Calculated properties

| compound | symmetry | method | mean atomic volume [Å3/atom] |
|---|---|---|---|
| IrCu₂NiAl₄ | Pmm2, No. 25 | DFT (PBEsol) | 12.8 |